Calculated properties

[RPBE//r²SCAN+rVV10] Nb(110) with a terrace F coverage of 0.8 nm⁻², etch step *NbF + *F → NbF2(g) (the Nb is an adatom, and takes F from the terrace), lateral cell area of 1.23 nm² (remark: not checked against measurements; a higher saddle may lie on the way): activation energy E_a = 0.37 eV, reverse barrier from the adsorbed products = 0.87 eV